Computed values

Within r2SCAN, Na2HgBr3Cl (space group Amm2) is found to have a calculated bandgap of 2.39 eV.

InGaS3 (space group Cmc21) was studied in PBEsol+D3(BJ), where its formation energy from the elements equals -0.75 eV/atom.